Q: What does DFT-r2SCAN give for a Zn atom (neighbours O at 1.92, 1.93 and 1.94 Å; nearest metal In at 2.83 Å; 2.1 Å from the defect) at an O vacancy (charge +2; the missing O was bonded to 2 In and 2 Zn; nearest metals Zn at 2.1 Å, In at 2.4 Å, Zn at 2.5 Å, In at 2.7 Å and In at 3.2 Å) in amorphous In-Zn oxide (In:Zn = 2:1) (remark: such values missed their lab check; a learned potential made the glass)?
A: The zinc-67 quadrupolar coupling C_Q is 46.4 MHz and the asymmetry parameter η of the electric field gradient tensor is 0.24.

Q: What does r2SCAN ΔSCF give for a Ga atom (neighbours O at 1.93, 1.97, 1.98, 2.02 and 2.19 Å; H at 1.67 Å; nearest metal Ga at 2.81 Å; 1.67 Å from the defect) at interstitial H (charge -1; as H on metal; nearest metals Ga at 1.7 Å, Zn at 1.8 Å, Ga at 2.2 Å, Zn at 3.0 Å and Ga at 3.1 Å) in amorphous Ga-Zn-O with Ga:Zn = 2:1 (remark: not checked against measurements; a learned potential made the glass; usually not the lowest form at this charge; without the cell's charged background, about 0.2 eV higher per unit of positive charge)?
A: The ΔEB(Ga 2p) with respect to the pristine-film Ga average is -1.00 eV.